Computed values

We ran r2SCAN with semicore states on a Ga atom (bonded to 4 O at 1.83 to 1.85 Å) in glassy InGaZnO4 (defect-free quenched configuration #2) (remark: such values missed their lab check; a learned potential made the glass) and found that its quadrupole coupling C_Q of ⁷¹Ga is -13.0 MHz.